We ran r²SCAN on KTaO3 [Cmmm] and found that its energy relative to the Pm-3m structure is 39.51 meV/atom.
When rhombohedral ordered Mg$_{0.75}$Zn$_{0.25}$O [R$\bar{3}$m] is calculated with PET-OMat-S (machine-learned potential), the energy relative to the Pm-3m structure is 3.36 meV/atom.